| compound | space group | method | elastic shear modulus [GPa] | elastic modulus [GPa] |
|---|---|---|---|---|
| Cu8In4Al4PTe15 | #1 | DFT (r2SCAN) | 22 | 59 |